Simulation summary

## Ce2MnO2Te2 (C2/m)
DFT-r2SCAN results
size of the O NMR quadrupolar coupling C_Q: 1.35 MHz
highest pure quadrupole resonance frequency of oxygen: 0.405 MHz
principal EFG component V_zz at the Te site: -6.91 ×10²¹ V/m²
tellurium electric field gradient (EFG) asymmetry parameter: 0.56

## tetragonal Sr₂Ir₄AlGe₃ (No. 115)
DFT-r2SCAN results
ε″ (interband, 0.5 eV): 58
ε″ (interband, 0.75 eV): 49
ε″ (interband, 1 eV): 32
ε″ (interband, 1.25 eV): 25
ε″ (interband, 1.5 eV): 21
ε″ (interband, 2 eV): 15